Simulation summary

* Cd3SnTe4 in No. 123: r2SCAN mass density 6.893 g/cc, mean NN distance 3.031 angstrom, lattice parameter a 4.362 angstrom, c lattice constant 12.23 angstrom, mean Cd-site bond distance (CN = 6) 3.071 angstrom